Computed values

intermetallic Mo3Al (Pm-3n, cubic), interstitial C atom, under 1 bar each of CH4 and H2, if no compound forms; RPBE on rescaled r2SCAN geometries (remark: not checked against measurements); log10 of the solubility in C atoms per host atom (100 °C): -40.6; log10 of the solubility in C atoms per host atom (400 °C): -19.9; log10 of the solubility in C atoms per host atom (800 °C): -10.0